First-principles data

| Formula | Space group | Case | Theory | Defect formation energy [eV] |
|---|---|---|---|---|
| Zn4SSe2Te | Amm2 | neutral missing Zn atom (next to 2 Se and 2 Te), 32-atom simulation cell, with respect to the elemental phases | GGA-PBEsol | 2.11 |